First-principles data

compound; space group; case; experimental value; functional; remark; result
Nb; Im-3m; -; bulk modulus = 170.3 GPa (bcc, polycrystal, 298 K); PBEsol; -; bulk modulus 181 GPa
Mg6S5Te; P3m1; -; -; PBE; -; volume 24.7 Å³ per atom
Eu2GaAl3; R-3m; -2.25% biaxial strain in the (0001) plane, other dimensions held; -; PBEsol; doubtful; "density of states within about 0.2 eV of the Fermi level 1.154 states/eV per atom; spin polarisation near the Fermi level 65.48 %"
CaFeF4; I4/mcm; -; -; PBEsol; -; largest spin moment on one atom 3.643 μB
GaLuO3; Imm2; -; -; PBEsol; doubtful; energy of formation -2.80 eV per atom
Cd2Zn6SeS5Te2; Cmm2; +1% biaxial strain in the (001) plane; -; PET-OMAD-S (machine-learned potential); -; "energy relative to the unstrained cell 1.069 meV/atom; mean in-plane stress, positive in tension 0.730 GPa"
scheelite-type SrWO4; -; -4.5% biaxial strain in the (001) plane, other dimensions held; -; HSE06@PBE; -; computed smallest direct gap 6.343 eV
HgMgSe2; P6_3mc; -; -; PBEsol; -; computed band gap 0.22 eV
KSbSe2; P2/c; -4.5% biaxial strain in the (100) plane; -; PBE; -; lowest optical phonon at the zone centre (negative if imaginary) 24.56 cm⁻¹
RuCo4Si10; R-3m; +3% uniaxial strain along [0001]; -; PBE; -; "lattice constant a 3.748 Å; lattice constant c 49.60 Å; density 5.098 g/cm³; mean distance to the nearest neighbour 2.324 Å; shortest distance from Ru to its first shell of neighbours 2.468 Å; longest distance from Ru to its first shell of neighbours 2.612 Å"
TiAl; P4/mmm; on the lattice of MnAl; -; revTPSS; -; "density of states within about 0.2 eV of the Fermi level 0.781 states/eV per atom; mean Fermi velocity 4.068 10⁵ m/s"
InGaPAs; P3m1; -2% uniaxial strain along [0001]; -; PBE; -; mean transverse strain 0.400 %
Ti2TaNi2Al11; P4mm; +3% biaxial strain in the (100) plane, other dimensions held; -; PBE; -; "density of states within about 0.4 eV of the Fermi level 0.432 states/eV per atom; energy relative to the unstrained cell 20.43 meV/atom; mean in-plane stress, positive in tension 6.884 GPa"
WNI; -; sheet; -; PBE; doubtful; work function 5.06 eV
CsSnClIBr; P4/mmm; +1.2% uniaxial strain along [100]; -; PET-OMAD-S (machine-learned potential); -; "energy relative to the unstrained cell 0.767 meV/atom; uniaxial stress, positive in tension 0.516 GPa"
ZrTiO4; P2/c; +1% biaxial strain in the (010) plane; -; rigid-ion Morse (force field); -; volume 13.0 Å³ per atom
Cd4S2SeTe; Cm; -3% biaxial strain in the (001) plane; -; r2SCAN; -; "longest distance from Se to its first shell of neighbours 2.682 Å; strain normal to the (001) plane 3.490 %"
Ti2NbCo8Cu; Pmm2; +1% biaxial strain in the (001) plane; -; r2SCAN; -; "longest distance from Co to its first shell of neighbours 2.747 Å; strain normal to the (001) plane -0.939 %"
YSc4GaN6; P4mm; -; -; PBE0; -; computed smallest direct gap 1.703 eV
Hf2ZrSe6; P-3m1; +0.8% biaxial strain in the (0001) plane; -; PBE+D3(BJ); without LO-TO splitting; top optical phonon 257 cm⁻¹
GaSnSbS4; -; two-dimensional crystal; -; PBEsol; doubtful; electron affinity 4.69 eV
WMoS2Se2; P-6m2; +1% uniaxial strain along [1-100]; -; rev-vdW-DF2; -; volume 19.3 Å³ per atom
Hf2ZrTiS8; P-42m; -; -; LDA; -; volume 18.9 Å³ per atom
Sc3C2Cl; P-3m1; -; -; PBEsol; doubtful; hole mass (harmonic mean over directions) 0.361 m_e